At the r²SCAN+rVV10 level, the band of the bend of NH bonded to C and two Mo (the 2nd highest in wavenumber of 3 such; one mode per cell) at the reacting site after the step aniline → NHPh* + H* (aniline dissociates at a bond to H) on bare Mo(110) (1.1 nm² cell) (remark: the product may have lower forms) shows a relative weight of the specified vibration in the band of 32 %.

According to ωB97M-V//ωB97X-D3(BJ), the gas-phase reaction Rh[MeC(NMe)2](CO)₂ + NH₂ → Rh(CH₃NC(CH₂)NCH₃)(CO)₂ + NH₃ (Me-amd: N,N'-dimethylacetamidinate) has an Eckart tunneling coefficient of the highest-lying transition state at 100 °C of 9.3, an Eckart tunneling coefficient of the highest-lying transition state at 200 °C of 3.9, an Eckart tunneling coefficient of the highest-lying transition state at 300 °C of 2.5 and an Eckart tunneling coefficient of the highest-lying transition state at 400 °C of 1.9.

According to RPBE//rev-vdW-DF2, CNH₂* → CNH* + H* on Pt(111) (remark: not checked against measurements) has a reaction energy relative to isolated adsorbed species, without coadsorbate interactions of 0.65 eV.

According to optB88-vdW//rev-vdW-DF2, Al(C₂H₅)₃I* dissociation to Al(C₂H₅)₃* + I* on the (110) face of Al-terminated D0₂₃ (ZrAl3-type) ZrAl₃ (remark: the same calculation in rev-vdW-DF2 missed its lab check; only an estimate, as no saddle converged) has a forward activation barrier from the adsorbed reactant of 0.68 eV.